Calculated properties

Formula; Symmetry; System; Functional; Remark; IP [eV]; measured
GeSb2Se2Te2; -; neutral V_Se center (6-fold site) in a sheet, 28-atom simulation cell; RPBE; doubtful; 5.60; -
Sb2Se2Te; -; 2D form, biaxial strain ε∥ = -1.5%; r²SCAN; doubtful; 5.55; -
wurtzite SeZn(10-10) surface; P63mc; 13.8 Å slab; DFT-LDA; -; 5.69; SeZn (F-43m): ionisation energy 6.82 eV (vacuum-cleaved surface)
GaSe; -; neutral Ga_Se center in a sheet, 36-atom simulation cell; HSE; doubtful; 5.02; -
alpha-H2Mg(100) surface; P42/mnm; 13.5 Å slab; HSE06@PBE; -; 6.86; -
CdN2Si(11-20) surface; R3m; 7.8 Å slab; GGA-PBE; -; 5.10; -
rock-salt CsCl; Fm-3m; (001) surface, 6.9 Å film; GGA-PBEsol; -; 5.80; CsCl (Pm-3m): ionisation energy 7.71 eV (photoelectric threshold)
Cu2GeSe3; Cc; (010) surface, 11.7 Å film; GGA-PBEsol; -; 4.93; -
SSeSn; Pm; 2D form, 2-layer; HSE06@PBE; -; 6.53; -
OSZr(001) surface; P213; 11.4 Å slab; HSE; -; 5.34; -
Cd2S3Zn(100) surface; C2; 6.0 Å slab; GGA-PBE; -; 5.94; -
Al2SSe; P63mc; 2D form, 2-layer; optB88-vdW; doubtful; 6.19; -